{"formula": "Ga vacancy near the interface of an Al2O3 layer on an In0.5Ga0.5As(110) substrate", "case": "interface 1, upper (110) surface of In0.5Ga0.5As adjoining Al2O3: site 1.0 Å within In0.5Ga0.5As, bonded to 3 As + 1 O", "xc": "DFT (r2SCAN)", "remark": "one site in one model; the defect moves or rebonds away from this site; includes a wider rearrangement of the stack; not converged with the cell's size; the same calculation in HSE06 missed its lab check", "energy of the +1/-1 transition level relative to the valence-band edge of In0.5Ga0.5As [eV]": 0.03}